First-principles data

r2SCAN meta-GGA run on amorphous In-Ga-Zn oxide (In:Ga:Zn = 3:1:2), Ga atom (bonded to 4 O; 3.41 Å from the defect) at an O vacancy holding one H (charge +1; as H on metal; the missing O was bonded to 2 In and 1 Ga; nearest metals Ga at 1.8 Å, In at 2.2 Å, In at 2.4 Å, Ga at 3.4 Å and Zn at 3.5 Å) (remark: not checked against measurements; a learned potential made the glass; without the cell's charged background, about 0.2 eV higher per unit of positive charge; with the core hole its sign may differ) finished: initial-state gallium 1s core-electron binding energy minus its mean value in the film without defects = -0.04 eV, initial-state chemical shift of the Ga 1s XPS binding energy from the same atom's defect-free value = 0.02 eV
r2SCAN meta-GGA run on a-InGaZnO4 at a low density of 5.53 g/cm³, Ga atom (neighbours O at 1.81, 1.81 and 1.87 Å; H at 1.66 Å; nearest metal Zn at 3.03 Å; 1.66 Å from the defect) at an O vacancy holding one H (charge +1; as H on metal; the missing O was bonded to 2 In and 1 Ga; nearest metals Ga at 2.0 Å, In at 2.1 Å, In at 2.7 Å, Ga at 3.0 Å and Zn at 3.3 Å) (remark: not checked against measurements; a learned potential made the glass; without the cell's charged background, about 0.2 eV higher per unit of positive charge; with the core hole its sign may differ) finished: initial-state gallium 1s core-electron binding energy minus its mean value in the film without defects = 0.37 eV, initial-state chemical shift of the Ga 1s XPS binding energy from the same atom's defect-free value = 0.67 eV
r2SCAN meta-GGA run on Ga2O3 in the amorphous state, Ga atom (bonded to 4 O; 2.57 Å from the defect) at interstitial H (charge -1; as H on metal; nearest metals Ga at 1.6 Å, Ga at 2.4 Å, Ga at 2.6 Å, Ga at 2.9 Å and Ga at 2.9 Å) (remark: not checked against measurements; a learned potential made the glass; the structure isn't a minimum in HSE06; usually not the lowest form at this charge; without the cell's charged background, about 0.2 eV higher per unit of positive charge; with the core hole its sign may differ) finished: initial-state gallium 1s core-electron binding energy minus its mean value in the film without defects = 0.20 eV, initial-state chemical shift of the Ga 1s XPS binding energy from the same atom's defect-free value = 0.08 eV
r2SCAN meta-GGA run on amorphous In-Ga oxide (In:Ga = 2:1), Ga atom (bonded to 5 O; to 4 O without the defect; 3.11 Å from the defect) at an O vacancy (charge +2; the missing O was bonded to 1 In and 2 Ga; nearest metals Ga at 2.3 Å, Ga at 2.4 Å, In at 2.4 Å, Ga at 3.1 Å and Ga at 3.1 Å) (remark: not checked against measurements; a learned potential made the glass; the structure isn't a minimum in HSE06; includes a lasting rearrangement of the glass; without the cell's charged background, about 0.2 eV higher per unit of positive charge; with the core hole its sign may differ) finished: initial-state gallium 1s core-electron binding energy minus its mean value in the film without defects = 0.38 eV, initial-state chemical shift of the Ga 1s XPS binding energy from the same atom's defect-free value = 0.30 eV